rock-salt MnSe: theory against experiment

Cohesive energy: lab: 697.5 kJ/mol, or 3.615 eV per atom (α, 298 K, mass spectrometry) | calculated: GGA-PBE 3.63 eV/atom; r²SCAN 3.78 eV/atom; r2SCAN+rVV10 3.98 eV/atom
Debye temperature: lab: 360 K (cubic) | calculated: r²SCAN 331 K
Static dielectric constant: lab: 22.6 (α, infrared reflectivity dispersion analysis) | calculated: r2SCAN and HSE06 24.3